Calculated properties

crystal & space group & case & theory & remark & result \\
\hline
HoAgO2 & R-3m & - & r2SCAN meta-GGA & - & mass density 7.81 g/cm3; signed distance to the hull of all other phases (positive above) -2 meV per atom \\
SnCoO3 & R3c & - & r²SCAN+U & - & G-modulus 85 GPa; Young's modulus 222 GPa \\
GaFe2Sm5 & I4/mcm & (112)-oriented surface & r2SCAN meta-GGA & perhaps lowered by a distortion & surface formation energy 1.0 J/m2 \\
Sn2GeO4 & P2_1/c & - & r²SCAN+rVV10 & - & cell volume per atom 15 Å³/atom \\
Sn2Sr & R-3m & start: HSE06 & G0W0 from HSE06 with spin-orbit coupling & - & G₀W₀ margin of the topological class 0.85 eV; signed inversion gap at the G0W0 level (negative when bands are inverted) -0.85 eV; lasting inversion energy E_inv at the G_0W_0 level -0.85 eV \\
NaTiHg & P21/m & - & r2SCAN meta-GGA & - & cell volume per atom 22 Å³/atom \\
Mo2SrO4 & P2_1/m & - & r2SCAN meta-GGA & - & cell volume per atom 15 Å³/atom \\
GaYO2 & P2_1/m & - & r2SCAN meta-GGA & - & mass density 5.13 g/cm3; signed distance to the hull of all other phases (positive above) 134 meV per atom; E_coh 5.90 eV per atom; Fermi-level density of states 0.08 per eV per atom \\
Mg17Ni8Al8SiO17 & P4/mmm & - & r2SCAN meta-GGA & - & ΔEf -2.2 eV per atom \\
Al8Pd3Fe3Li2 & Pm-3m & - & DFT (PBEsol) & - & maximum local magnetic moment 1.11 Bohr magnetons; spontaneous magnetization 0.04 T; magnitude of the spin polarization at the Fermi level 9 %; energy by which FM order is favored over the best competing order -17 meV per magnetic atom \\
Ti7Mn8Sn5 & P4/m & (110) surface & r2SCAN meta-GGA & - & surface formation energy 1.7 J/m2 \\
Ba4TiAs4 & P-43n & gap: HSE06, wavelength: 589, thickness: 500 & r2SCAN meta-GGA & - & computed EP at the smallest direct gap 0.50 eV \\
RuGa5O4 & P2_1/c & - & r2SCAN meta-GGA & - & magnetic moment 0.0 μB/atom \\
FeCuLu2O5 & P31m & - & r²SCAN+U & - & maximum local magnetic moment 3.87 Bohr magnetons; spontaneous magnetization 0.00 T; energy by which FM order is favored over the best competing order -155 meV per magnetic atom \\
WMg3P4 & Pca2_1 & - & r²SCAN+rVV10 & - & mass density 4.57 g/cm3; signed distance to the hull of all other phases (positive above) 183 meV per atom; E_coh 3.99 eV per atom \\
MnMoP & Pnma & - & r2SCAN meta-GGA & - & bulk modulus 200 GPa \\
TcW3Si8 & P4/mmm & - & r2SCAN meta-GGA & - & mass density 9.10 g/cm3; signed distance to the hull of all other phases (positive above) 29 meV per atom; E_coh 5.96 eV per atom; Fermi-level density of states 0.15 per eV per atom \\
FeAg2O4 & Fddd & - & HSE06 hybrid DFT & - & computed Eg (direct) 0.83 eV \\
Pd3Ni2 & I4/mmm & - & r2SCAN meta-GGA & - & ΔEf 0.0 eV per atom \\
YB3O6 & P1 & - & r²SCAN+rVV10 & - & bulk modulus 61 GPa \\
Ti2HfO5 & Cmc2_1 & - & r²SCAN+U & - & computed Eg (direct) 1.52 eV \\
FeCa3O5 & P6_3/mmc & - & HSE06 hybrid DFT & - & computed Eg (direct) 1.44 eV \\
Cd2Th7As5 & Cmmm & - & r2SCAN meta-GGA & - & cell volume per atom 28 Å³/atom \\
CoHf4C2 & Cmcm & - & r2SCAN meta-GGA & - & G-modulus 117 GPa; Young's modulus 289 GPa \\